First-principles data

RPBE on r2SCAN geometries run on Ti3SiC2 (P63/mmc), Ir on Si's site (remark: not checked against measurements) finished: solution energy of Ir relative to bulk Ir and bulk Si = 0.36 eV
HSE06 run on O_i point defect near the interface of a-Al2O3 on a-InGa3Zn2O8, layer: amorphous Al2O3, distance from interface 1: 5.4 Å, bonded atoms: 1 Al + 1 O (charge 0), 3 Al (charge -2) (remark: one site in one model; this method missed its lab check) finished: isotropic HFCC (17O) of the atom with the largest spin population, charge state -1 = -46.0 MHz
RPBE run on Σ11 (113)[1-10] symmetric tilt grain boundary in fluorite NiSi2, uniaxially strained along the GB normal at 0 K with no lateral relaxation, 42-site bicrystal, minimum width 3.8 Å, GB spacing 12 Å (remark: not checked against measurements; the boundary gave way in part first, so it may depend much on the loading steps) finished: fractional change in ideal strength under tension relative to the perfect lattice pulled identically in its smallest cell = -22.8 %
optB88-vdW on rev-vdW-DF2 geometries run on uncoated AlN(10-10) substrate, ordered monolayer of the amine C6H7N (R-NH2 → RNH2*, R = phenyl), 3.24 molecules per square nanometre, with 1 in the computational cell (remark: this kind of calculation missed its lab check; such changes were mostly too negative; protons moved, so the layer isn't quite the equation's product) finished: vacuum level shift ΔE_vac on coating, excluding band bending = -0.80 eV
r2SCAN+rVV10//rev-vdW-DF2 run on adsorbed MoBr4 + adsorbed Si → adsorbed MoBr3 + adsorbed SiBr on Si-terminated Mo5Si3(110) (remark: the same calculation in rev-vdW-DF2 missed its lab check; only an estimate, as no saddle converged; the top lies below the separated reactants or products) finished: reaction barrier referenced to the separately adsorbed reactants = -0.23 eV
optB88-vdW//rev-vdW-DF2 run on reaction RuCl2(CO)3* → RuCl2(CO)2* + CO* on Ru/Si-terminated CsCl-type RuSi(110) precovered with 6.2 CH3 per nm², 0.97 nm² surface supercell (remark: the same calculation in rev-vdW-DF2 missed its lab check on clean surfaces' barriers; the surface itself rearranges; the layer rearranges into a higher form than its reference, and a lower one may exist; an adsorbed state may be short-lived) finished: ETS − EIS, with the adsorbed reactant as initial state = 0.60 eV
PBE0-D3(BJ)/SMD//B3LYP-D4 with no outer waters run on aqueous conversion of [Fe(C6H5O7)(OH)(H2O)2]²⁻ (octahedral, quintet, ligand bound by 1 alcohol OH and 2 carboxyl O, protonated at coordinated alcohol O) to [Fe(C6H5O7)(OH)(H2O)3]²⁻ (octahedral, quintet, ligand bound by 1 alcohol OH and 1 carboxyl O, protonated at coordinated alcohol O), balanced by liquid water; ligand, in any protonation state: citrate (remark: not checked against measurements) finished: ΔG° at 25 °C = 27.7 kJ/mol
RPBE//rev-vdW-DF2 run on CHCHCCHCH2CHC(ads) on Pt(111) (remark: the same calculation in rev-vdW-DF2 missed its lab check) finished: formation energy relative to CH4(g) and H2(g) = 9.04 eV
r²SCAN run on diamond-cubic Ge (Fd-3m), Os on Ge's site, in its lowest form at each charge finished: relaxation volume in charge state 0 = -3.1 Å³, strain derivative of the formation energy in charge state 0 under tensile biaxial strain in the (001) plane = 18 meV/%, dE_f/dε (uniaxial stress ∥ [110], tensile ε > 0, q = 0) = 9 meV/%
a collision-limit estimate on CCSD(T)//PBE0-D3(BJ) run on gas-phase reaction InMe2(Me-amd) → InMe2 + Me-amd, Me-amd: N,N'-dimethylacetamidinato (remark: not checked against measurements; the program warned about an electronic state) finished: log10 of the upper limit to the high-pressure-limit rate constant (s⁻¹) at 200 °C = -19.5, log10 of the upper limit to the high-pressure-limit rate constant (s⁻¹) at 300 °C = -12.6, log10 of the upper limit to the high-pressure-limit rate constant (s⁻¹) at 400 °C = -7.7
RPBE run on Si DB backed by three Si atoms near the Si(001)/HfO2 interface, 0.7 Å into the Si from interface 2, the lower (001) face of Si against HfO2, total charge 0, reaction: Si-H → H in one of that atom's back bonds (remark: one path at one site in one model; the same calculation in HSE06 missed its lab check) finished: energy barrier from the initial state to the transition state = 1.15 eV
r2SCAN ΔSCF on r2SCAN+rVV10 geometries run on Si(111), with one CH3 on each top Si atom, F atom (bonded to C of the surface) of reacted F2 (split into CH3F (with CH3 from the slab, with no bond to the surface) and F (on Si)), coverage 0.87 per nm² (remark: other products may be lower) finished: F 1s BE (vs. E_vac of the adsorbate-free surface, one-point calibration to experiment) = 691.17 eV
r2SCAN-D4/SMD//B3LYP-D4 run on the aqueous cleavage of the Si-Si bond of Si(OH)3-SiF3 (a cluster model of silicon) by water, 3 further explicit waters, in pure water, an alternative to the lowest path found, associative path (remark: this method missed its lab check) finished: ΔG‡ at 25 °C (maximum rise in G from the reactants or any prior minimum) = 60.0 kJ/mol
r2SCAN+rVV10//rev-vdW-DF2 run on CH3O adsorbed on the Mo(110) surface with 2.3 preadsorbed acetylacetonate ligands per nm², 1.75 nm² cell, acac: acetylacetonate (remark: the same calculation in rev-vdW-DF2 missed its lab check on clean surfaces; the layer has a lower arrangement that the search missed; the clean surface's cell may differ in width) finished: shift in adsorption energy vs. the clean surface (positive if weaker) = 0.09 eV
TASK on r2SCAN+rVV10 geometries run on a shorted capacitor of wurtzite Al0.75Y0.25N (0001) between C-ended TaC(111) electrodes, 8 cation planes thick, ordered alloy with zigzag chains of the rarer cation, rock-salt TaC strained to fit the film, abrupt single-domain model (remark: the same calculation in HSE06 missed its lab check; the electrode is strained by up to 6.2%) finished: electron Schottky barrier height with polarization pointing away from the interface = 1.90 eV, Schottky barrier for electrons ΦBn (P toward the contact) = 2.96 eV, EF − EV at the interface that the polarisation points away from = 2.40 eV, hole barrier height for polarization directed toward the interface = 1.34 eV
r²SCAN run on vacant O site near the boundary between Al2SiO5 and GaN(0001), 3.0 Å deep in amorphous Al2SiO5, from the Ga-face GaN(0001) interface (no. 1), at a site with bonds to 1 Al and 1 Si (remark: one site in one model; includes a wider rearrangement of the stack; not converged with the cell's size; a lower structure may be missing; the same calculation in HSE06 missed its lab check) finished: U_eff = E(q+1) + E(q−1) − 2E(q) at q = +1 = -1.35 eV
RPBE//r2SCAN+rVV10 run on LiF (100) surface, reaction Li* + F* + H2O(g) → Li(OH)* + HF(g) at a top Li atom (originally bonded to 5 F), surface unit cell of 1.18 nm² (remark: not checked against measurements) finished: ligand-uptake reaction energy = 1.07 eV
r²SCAN run on amorphous mixed oxide of indium, gallium and zinc in the atomic proportions 2:1:3, O atom (bonded to 3 In and 1 Zn; 3.17 Å from the defect) at an O vacancy holding one H (charge +1; as H on metal; the missing O was bonded to 3 In and 1 Zn; nearest metals In at 2.0 Å, Zn at 2.3 Å, In at 2.4 Å, In at 2.5 Å and Zn at 2.8 Å) (remark: such values missed their lab check; a learned potential made the glass) finished: ¹⁷O quadrupolar coupling constant C_Q = 2.63 MHz, EFG tensor asymmetry = 0.34
RPBE//rev-vdW-DF2 run on cyclo[CH(CH2CH3)CH2CH2CH2CH2]/NiAl(100) adsorption system (Al-terminated surface) (remark: the same calculation in rev-vdW-DF2 missed its lab check) finished: surface binding energy of the adsorbate, Eb (negative if bound) = 0.24 eV, formation energy relative to CH4(g) and H2(g) = 5.91 eV
r2SCAN+rVV10 run on (Na, Al)-codoped w-ZnO with Na on 25% and Al on 25% of cation sites, stress-free, Zn24Na12Al12O48 SQS supercell, one configuration finished: density = 4.260 g/cc, effective polar phonon frequency perpendicular to c = 379 cm⁻¹, c-axis effective polar phonon wavenumber = 376 cm⁻¹
HSE06 run on 4H-silicon carbide (P63mc, No. 186), F_C–Sc_Si, 4H polytype, charge +1, spin 1/2, on the hexagonal site of C and the quasi-cubic site of Si, about Cs symmetry, nucleus: Sc with 4 C at 2.08 to 2.94 Å and 1 F at 2.12 Å, part of the defect, 3.0 Å from the atom with the most spin finished: N↑ − N↓ in the atom's Voronoi cell = 0.098 electrons, integrated s spin density inside the atomic PAW sphere = 0.006 electrons, p-projected spin magnetization within the atom's PAW sphere = 0.011 electrons, d-orbital spin population in the atom's PAW sphere = 0.049 electrons
r²SCAN run on amorphous Ga-Zn-O with Ga:Zn = 5:1, O atom (neighbours Ga at 1.84 Å (which has 4 O), Ga at 1.86 Å (4 O), Zn at 1.99 Å (4 O)), defect-free quenched configuration #4 (remark: not checked against measurements; a learned potential made the glass) finished: initial-state contribution to the O 1s binding energy shift from the average over O atoms in the defect-free film = 0.22 eV
r²SCAN run on amorphous In-Zn oxide (In:Zn = 1:3), O atom (bonded to 5 Zn; 2.49 Å from the defect) at interstitial H (charge +1; as a hydroxyl; nearest metals Zn at 2.2 Å, Zn at 2.3 Å, Zn at 2.5 Å, Zn at 2.7 Å and Zn at 2.7 Å) (remark: not checked against measurements; a learned potential made the glass; without the cell's charged background, about 0.2 eV higher per unit of positive charge; with the core hole its sign may differ) finished: initial-state contribution to the O 1s binding energy shift from the average over O atoms in the defect-free film = 0.12 eV, initial-state contribution to the O 1s binding energy shift, referenced to the same atom with no defect present = 0.17 eV
HSE06 ΔSCF on r2SCAN+rVV10 geometries run on hydroxylated wurtzite ZnO(10-10), with 3.0 terminal OH, 3.0 bridging OH and 3.0 H2O per nm², Mo atom (in ClMoO2; bonded to 2 O and Cl, and to O of the surface) of reacted MoO2Cl2 (split into ClHMoO3 (with OH from the slab, with no bond to the surface) and Cl (on Zn)), coverage 0.75 per nm² (remark: not checked against measurements; other products may be lower; less sure, as electrons probably drifted into a level that the hole pulls down; less sure for a transition metal in a compound) finished: Mo 3d5/2 core-electron binding energy shift (ΔCEBE) from Mo attached to 2 O and 2 Cl in an isolated MoO2Cl2 molecule = -2.10 eV